When cleavage on the (0001) plane of PtCoO2 [R-3m] (delafossite structure, cut between atomic planes 2.00 Å apart, with O outermost on one side and Pt on the other) is calculated with DFT (r2SCAN) (remark: r2SCAN probably overstates the clean faces' magnetism), the decohesion stress at 0.15 Å opening without atomic relaxation is 33.9 GPa, the decohesion stress at 0.3 Å opening without atomic relaxation is 45.0 GPa, the decohesion stress at 0.36 Å opening without atomic relaxation is 45.8 GPa, the decohesion stress at 0.45 Å opening without atomic relaxation is 44.8 GPa, the decohesion stress at 0.6 Å opening without atomic relaxation is 40.1 GPa and the decohesion stress at 0.8 Å opening without atomic relaxation is 30.9 GPa.

When cleavage through a sheet of Cd on Rh sites in the (111) plane of Rh [Fm-3m] (4.0 Cd per nm² or 1 per 4 primitive cells of the plane, neutral cell, cut between atomic planes 2.19 Å apart) is calculated with DFT (r2SCAN) (remark: r2SCAN probably overstates the clean faces' magnetism), the decohesion stress at 0.25 Å opening without atomic relaxation is 25.8 GPa, the decohesion stress at 0.45 Å opening without atomic relaxation is 30.3 GPa, the decohesion stress at 0.65 Å opening without atomic relaxation is 28.7 GPa, the decohesion stress at 0.9 Å opening without atomic relaxation is 23.6 GPa, the decohesion stress at 1.4 Å opening without atomic relaxation is 13.4 GPa and the decohesion stress at 2.2 Å opening without atomic relaxation is 4.48 GPa.